Crystal; System; Method; Remark; Result
6-atom Cu cluster on the clean buckled-dimer Ge(100)-p(2×2) surface; most stable configuration found, no reaction with the surface; rev-vdW-DF2; "the same calculation in r2SCAN+rVV10 missed its lab check; an atom lies within the surface; may include a change of the surface itself; includes the cost of raising sunken adatoms to the surface; includes a change of depth between the clusters; rests on an intact structure that is metastable against reacting with the surface"; single-atom removal energy, referenced to an isolated adatom on the surface 0.05 eV
6-atom Nb cluster on the Ir(111) surface; most stable configuration found, no reaction with the surface; r2SCAN+rVV10; "this method missed its lab check; the program warned about an electronic state"; single-atom removal energy, referenced to an isolated adatom on the surface -0.23 eV
Mn4 cluster adsorbed on monolayer MoSe2; most stable configuration found, no reaction with the surface; r2SCAN+rVV10; "this method missed its lab check; rests on an intact structure that is metastable against reacting with the surface"; "single-atom removal energy, referenced to an isolated adatom on the surface 1.11 eV; energy required to break up into separate 2- and 2-atom clusters on the surface 1.64 eV"